Compound & Symmetry & Theory & Remark & Magnetic moment [μB/atom] \\
\hline
V$_{2}$CrKO$_{7}$ & P2/c & r2SCAN+U & the magnetic order is undecided & 0.27 \\